LDA run on AlPbO3 (#162) finished: hole eff. mass (directional harmonic avg.) = 0.274 m_0
SevenNet-0 (machine-learned potential) run on HfMoWC2 (#160) finished: bulk modulus B_0 = 237 GPa
GFN1-xTB (tight binding) run on InAl2P3 (#119), at p = 6 GPa finished: atomic volume = 21.5 Å3/atom
LDA run on Mo2SSe2Te (#6), -1% biaxial strain parallel to (001) finished: strain-induced change in total energy = 2.930 meV/atom, average in-plane stress (σ_xx + σ_yy)/2 (tensile > 0) = -2.274 GPa
GFN1-xTB (tight binding) run on B2PAs (#115) finished: lowest Γ-point phonon frequency excluding acoustic modes (imaginary reported as negative) = 218.7 cm⁻¹
r²SCAN run on Cu3TaSe2Te2 (#35) finished: computed bandgap = 1.37 eV
HSE06 run on GaAl2P2Sb (#119), -3.6% strain along the [001] axis, no transverse cell relaxation finished: computed minimum vertical band gap = 1.651 eV
r²SCAN run on PbCrF6 (R-3) finished: single-crystal elastic constant C44 = 21.03 GPa, largest single-site spin moment (m_max) = 1.723 Bohr magnetons, Hill-averaged Poisson ratio = 0.287, polycrystalline longitudinal sound velocity = 2.351 km s⁻¹, transverse wave speed c_T in a polycrystalline solid = 1.285 km s⁻¹, elastic Debye temperature θ_D = 173.7 K
r²SCAN run on AlIn5SbAs5 (P1) finished: atomic volume = 29.0 Å3/atom
HSE06 run on VNbRh6 (#123) finished: ΔE_f = -0.59 eV atom⁻¹
DD-RSH-CAM run on ordered Sn0.5Ge0.5O2 (#31) finished: computed minimum vertical band gap = 4.517 eV
WC run on Mn2FeZn (#123) (remark: doubtful: it includes the strain energy of another functional's geometry) finished: ΔE_f = 0.11 eV atom⁻¹